Simulation summary

r2SCAN+rVV10//rev-vdW-DF2 gives Ni(dmap)2 adsorbed on Ni/Si-terminated NiSi(111) (dmap: 1-dimethylamino-2-propoxide) (remark: the same calculation in rev-vdW-DF2 missed its lab check; some starts fell apart, so it may be short-lived) an adsorption energy (negative if bound) of -3.01 eV and a formation energy (against Ni(s), CH4(g), H2O(g), NH3(g) and H2(g)) of 7.81 eV.

RPBE-D3//r2SCAN+rVV10 predicts that MoO$_{2}$Cl$_{2}$ on the bare GaAs(110) surface (molecularly adsorbed at 0.74 per nm²) (remark: the same calculation in r2SCAN+rVV10 missed its lab check) has an adsorption energy (negative if bound) of -1.20 eV.